Calculated properties

compound & symmetry & system & method & result \\
\hline
SnSSe & - & atomically thin sheet & DFT (PBEsol) & mean nearest-neighbour (NN) spacing 2.626 angstrom; z$_{max}$ − z$_{min}$ of the atomic positions 3.063 angstrom; cell parameter a 3.724 angstrom; average of the 6 shortest interatomic distances from the Sn site 2.641 angstrom \\
RuPt & R-3m & +1% biaxial strain in the (0001) plane, other dimensions held & DFT (r2SCAN) & electronic density of states near the Fermi level (within about 0.2 eV) 1.379 states/eV per atom; avg. Fermi velocity v$_F$ 4.477 10⁵ m/s; strain-induced change in total energy 6.113 meV atom⁻¹; mean in-plane stress σ$_∥$ (positive = tensile) 6.873 GPa \\